DFT results

At the one-shot HSE06 on r²SCAN+rVV10 orbitals and geometries level, a slab model of the orthorhombic Pca21 HfO2 (111) surface (free-standing, 5 cation layers) (polar c axis, 4 O replaced with F (2 F per O) on each face of a 45 Å² surface cell) (remark: not checked against measurements) shows a polymorph energy of the bulk from which the slab was cut, measured from the monoclinic (P21/c) bulk of 71.9 meV per cation and an ionisation energy change ΔIE from the bare film (bulk band-edge reference, two-face average) of 1.91 eV. At the PBE0-D3(BJ) level, the gas-phase reaction GeH2(thf) → GeH2 + THF (thf: tetrahydrofuran) (remark: not checked against measurements) shows a bond dissociation enthalpy at 298 K of 75.7 kJ mol⁻¹ and a ΔS(298 K, 1 bar) for the reaction of 134 J/(mol K). At the r²SCAN level, a Zn atom (bonded to 4 O; 3.25 Å from the defect) at an O vacancy (charge +2; the missing O was bonded to 2 In, 1 Ga and 1 Zn; nearest metals Zn at 2.5 Å, In at 2.5 Å, Ga at 2.7 Å, In at 2.8 Å and Zn at 3.1 Å) in InGaZnO4 in the amorphous state (remark: not checked against measurements; a learned potential made the glass; without the cell's charged background, about 0.2 eV higher per unit of positive charge; with the core hole its sign may differ) shows an initial-state Zn 1s core-level binding energy shift relative to the Zn average in the defect-free film of -0.05 eV and an initial-state ΔBE(Zn 1s) vs. the same atom without the defect of 0.07 eV. According to r²SCAN+rVV10, the reaction Si-N + NH3 → Si-NH2 + H-N of one molecule with one Si-N bond in Si40O40N18C10H14 model of amorphous SiOCN with 11 at.% hydrogen (at one 1.8 Å bond picked for a low transition state, with the attacked Si bonded to 1 O, 2 N and 1 C, and the leaving N to 3 Si at angles of 111° and 131° to the bond, with the molecule beside it, before it reacts) (remark: the glass is a bond-switching model; other bonds change too) has a Bader effective charge of the Si being attacked of 3.03 e, a Bader effective charge of the departing N atom of -2.29 e, an AIM charge on the nitrogen atom from the reactant molecule of -1.37 e and an atoms-in-molecules (AIM) net charge of the transferred hydrogen of 0.46 e. According to transition-state theory on HSE06-D3(BJ)//r²SCAN+rVV10, the reaction [C4H9S]* + MoCl5 → Cl* + [C4H9S]MoCl4 at a full inhibitor layer of butanethiol (bound by BuSH → C4H9S* + H*; 0.7 per nm²) on dried a-SiO2 with strained, exposed Si sites and 1.4 free OH/nm² (1.45 nm² surface unit cell, gas-phase pressure of 10 Pa) (remark: not checked against measurements; an unconfirmed saddle; one patch of a glass that a learned potential made; the slab has a lower form; with estimated vibrations) has an Arrhenius activation energy referenced to the adsorbed state at 400 °C of 1.00 eV, a log10 k_fwd (k_fwd in s⁻¹, adsorbed reactant) at 400 °C of 5.7, a common logarithm of the rate coefficient for the reverse process (per second) at 400 °C of 5.2 and a log10 of the reactive uptake coefficient at 400 °C of -5.5. According to r²SCAN, H at the Σ9 (221)[1-10] symmetric tilt grain boundary in fcc Ir (most stable site, one solute atom per 0.89 nm²) has a minimum H-Ir distance from the solute of 1.72 Å, a Bader charge of solute H of -0.05 e and a Voronoi volume VV of solute H of 11.1 Å^3. According to RPBE//r²SCAN+rVV10, the reaction SiHCl3(g) → SiHCl2* + Cl* (dissociative adsorption) at the two atoms of one dimer (bare Si and bare Si) on otherwise Cl-covered Si(001)-2×1 (2.36 nm² cell) (remark: r2SCAN+rVV10 missed its lab check on barriers) has an activation energy from the adsorbed state of 0.35 eV, a ΔETS with reactants at infinite separation as reference of 0.58 eV, a ΔE‡_rev of 1.50 eV and an energetic span δE, max(Ej − Ei) with state j after state i of 0.58 eV. According to GGA-PBEsol, RuAl(110)/3C-SiC(111) CSL heterointerface (Si-terminated SiC) with interstitial H (solute coverage 1 atom per 1.64 nm², 13:20 coincidence cell, 16.1° rotation, SiC strained 0.8% and -1.3%) (remark: not checked against measurements; an idealized interface, with no sites tried inside the SiC) has a segregation energy at the most stable site, relative to an interstitial site in bulk RuAl (negative = favourable) of -0.71 eV. At the r²SCAN+rVV10 level, the band of the O-H stretch of OH bonded to two Al (one mode per cell) at the reacting site after the step O-H* + MoOCl4 → O-MoOCl3* + HCl on hydroxylated α-Al2O3(0001) (15.3 bridging OH/nm²) (supercell cross-section 1.4 nm²) (remark: the product may have lower forms) shows a mean internuclear distance r of the bonds taking part in the stretch of 0.959 Å and a bond-projected interatomic force constant in Cartesian coordinates of 50.3 eV/Å². At the optB88-vdW//rev-vdW-DF2 level, the reaction Mo((CH3)3CN)2(N(CH3)2)(NH)* → Mo((CH3)3CN)2(HN(CH3)2)N* on Mo/N-terminated β-Mo2N(001) (remark: the same calculation in rev-vdW-DF2 missed its lab check; the program warned about an electronic state; a much lower path may exist) shows an ETS − EIS, with the adsorbed reactant as initial state of 2.13 eV. At the r²SCAN+rVV10 level, the reaction ZnEt2 → ZnEt* + Et* (dissociative adsorption) on clean molybdenum (110) surface (periodic surface cell, 1.12 nm²) (remark: the saddle may be that of another motion) shows a Bader charge of reacting Mo (TS) of 0.23 e, a Bader charge of reacting Zn (TS) of 0.36 e and a Bader charge of reacting C (TS) of -0.38 e. According to RPBE//rev-vdW-DF2, the elementary step CH3NC(CH3)NCH2O* + * → CH3NC(CH3)NCHO* + H* on Cu(111) (remark: not checked against measurements) has a ΔE_rxn (species adsorbed separately) of -0.48 eV. According to ωB97M-V//ωB97X-D3(BJ), the gas-phase dissociative ionization e⁻ + TaOF → TaO⁺ + F + 2 e⁻ (remark: not checked against measurements; spin-contaminated) has a reaction threshold energy from thermochemistry at 0 K of 13.97 eV. At the r²SCAN+rVV10 level, a slab model of the orthorhombic Pca21 Hf0.5Zr0.5O2 (001) surface (free-standing, 8 cation layers) (polar c axis, alternating Hf/Zr planes, 1 × (F⁻ added to the positive face, O → F on the negative face) per 26 Å² surface cell) (remark: not checked against measurements; rough, as the bare film leaves this phase) shows an energy change relative to the clean slab per surface charge pair added, with HF uptake and H2O release (negative if favourable) of -2.477 eV. At the r²SCAN ΔSCF on r²SCAN+rVV10 geometries level, a C atom (in C7H9; bonded to H and 2 C, and to Ru of the surface; C-C 1.43 to 1.45 Å, C-surface Ru 2.23 Å; one of 3 alike) of the adsorbed product of the step Ru(EtCp)2 → Ru(EtCp)* + EtCp* on (2×2)-O_hcp/Ru(0001) at θ_O = 0.25 (adsorbed at a surface density of 0.99 × 10¹⁴ per cm²) (remark: its lab check passed, but had no case like this; the product may have lower forms) shows a C 1s core-level binding energy (CLBE, Fermi-level reference, aligned to one measured peak) of 284.08 eV. At the HSE06 on r²SCAN geometries level, a Zn atom (bonded to 4 O at 1.89 to 2.01 Å) in Ga-Zn-O in the amorphous phase (Ga:Zn at. ratio 1:1) (pristine, quenched model 2) (remark: such values missed their lab check; a learned potential made the glass) shows a C_Q (e²qQ/h) of ⁶⁷Zn of 17.5 MHz. At the DFT-LDA level, wurtzite AlN with Mg on 8.33% of the cation sites and Ta on 4.17% of the cation sites (stress-free, one quasi-random Al42Mg4Ta2N48 cell) (remark: not checked against measurements) shows a unit-cell parameter a of 3.126 Å and a cell length c of 4.966 Å. According to a collision-limit estimate on CCSD(T)//PBE0-D3(BJ), the gas-phase reaction WO2(OH)2 → WO2(OH) + OH (remark: not checked against measurements) has a log10 of the upper limit to the high-pressure-limit rate constant (s⁻¹) at 200 °C of -35.2, a log10 of the upper limit to the high-pressure-limit rate constant (s⁻¹) at 300 °C of -25.9 and a log10 of the upper limit to the high-pressure-limit rate constant (s⁻¹) at 400 °C of -19.3. According to PBEsol ΔSCF on r²SCAN+rVV10 geometries, an F atom (no bond to the surface; accepting 3 H bonds from N) of reacted ClF3 (split into ClF2 (with no bond to the surface) and F (on N)) on β-Si3N4(0001) with 6.0 NH2 and 6.0 NH per nm² (coverage 0.67 per nm²) (remark: not checked against measurements; other products may be lower) has a F 1s BE shift (ref. average of the inequivalent Cl-bonded F atoms in ClF3 gas) of -5.50 eV.